Formula  Functional  Remark  0 K bond dissociation energy [eV]
gas-phase dissociation In(allyl)2 → In(allyl) + allyl  PBE0-D3(BJ)//ωB97X-D3(BJ)  not checked against measurements; a structure keeps a stray imaginary mode  0.30
gas-phase dissociation SiCl(OMe)3 → SiCl(OMe)2 + OCH3  r²SCAN-D4//ωB97X-D3(BJ)  not checked against measurements  4.88
dissociation of TaF4Cl into TaF4 and Cl in the gas phase  ωB97M-V//ωB97X-D3(BJ)  not checked against measurements  4.24
gas-phase dissociation SiHMe(OEt)2 → SiHMe(OEt) + OEt  CCSD(T)//ωB97X-D3(BJ)  not checked against measurements; a structure keeps a stray imaginary mode  5.18
dissociation of CoOCl into CoO and Cl in the gas phase  ωB97M-V//ωB97X-D3(BJ)  not checked against measurements  3.96
gas-phase dissociation GaH2(OSiMe3) → GaH2 + OSiMe3  ωB97M-V//ωB97X-D3(BJ)  not checked against measurements  4.72
dissociation of SnCl2(AsH3) into SnCl(AsH3) and Cl in the gas phase  r²SCAN-D4//ωB97X-D3(BJ)  not checked against measurements  3.97
the gas-phase dissociation CHF2 → CHF + F  CCSD(T)//ωB97X-D3(BJ)  not checked against measurements  4.75